elementary step CH<sub>2</sub>NC* + O* → CHNC* + OH* on Ru(0001); harmonic transition-state theory on rev-vdW-DF2 (remark: this method missed its lab check on barriers); log10 of the forward reaction rate per site in s⁻¹ at unit coverages and 200 °C: -3.0; log10 of the forward reaction rate per site in s⁻¹ at unit coverages and 300 °C: -0.2; log10 of the forward reaction rate per site in s⁻¹ at unit coverages and 400 °C: 1.7; log10 of the reverse reaction rate per site in s⁻¹ at unit coverages and 300 °C: 4.7
BNB(a) → BN(a) + B(a) on the Mo(110) facet; harmonic transition-state theory on r2SCAN+rVV10//rev-vdW-DF2 (remark: the same calculation in rev-vdW-DF2 missed its lab check on barriers); log10 of the forward rate constant in s⁻¹ at 200 °C: 0.3; log10 of the forward rate constant in s⁻¹ at 300 °C: 2.5; log10 of the forward rate constant in s⁻¹ at 400 °C: 4.0; log10 of the reverse reaction rate per site in s⁻¹ at unit coverages and 300 °C: 2.9